At the r2SCAN+rVV10 level, centrosymmetric orthorhombic (Pbcn) HfO₂ with Si dopants on 6.25% of the metal sites (polar-phase (001) in-plane lattice, ε∥ = 0%, this phase in its lowest-energy epitaxial orientation, single quasirandom Hf₃₀Si₂O₆₄ supercell) shows a mean Bader charge of Si of 3.29 e, a mean Bader charge of Hf of 2.75 e and a mean Bader charge of O of -1.39 e.